With r2SCAN (Freysoldt), we obtain for lone Al in HfO2 at Δμ(O) = −3 eV (remark: Fermi level 2 eV below the conduction edge) a formation energy of 1.21 eV.